Simulation summary

rhombohedral Ag₃Cu₃Sn₂ (space group R3m) / LAK / average DOS within approximately ±0.2 eV of the Fermi level 0.220 states/eV per atom
orthorhombic RuTaO₄ (space group Cmmm) / PBEsol / net magnetization 0.04 μB per atom
TlGaSeTe (space group Fmmm), -1% uniaxial strain along [100] / PET-OMat-S (machine-learned potential) / E_strain 0.580 meV per atom / uniaxial stress (tension positive) -0.613 GPa
Zn6S5Se (space group P3m1), -3% biaxial strain in the (0001) plane / PBE / electron effective mass 0.17 m₀
tetragonal thorium diantimonide (space group P4/nmm), on the lattice of ThBi2 / LDA / average DOS within approximately ±0.2 eV of the Fermi level 0.466 states/eV per atom
monoclinic HfSiC₂ (space group Cm), -3% biaxial strain in the (001) plane / LDA / longest Hf bond length in the first coordination shell 2.376 Å / strain along the (001) plane normal 1.848 %
hexagonal niobium disulfide (space group P6₃mc) / LDA / theoretical band gap 0.00 eV; vs observed: NbS2 (2H, P63/mmc): band gap 0 eV (a metal, no gap)
trigonal GeSi₅C₆ (space group P3m1), on the lattice of SnSi5C6 / PBE / theoretical minimum direct energy gap 3.112 eV